Rh<sub>3</sub>Ta in P6<sub>3</sub>/mmc, #194
functional: LDA
theoretical bandgap energy: 0.00 eV

C<sub>6</sub>H<sub>8</sub>N<sub>2</sub>O<sub>3</sub> in C2/c, #15
functional: HSE06+D3(BJ)
theoretical bandgap energy: 4.53 eV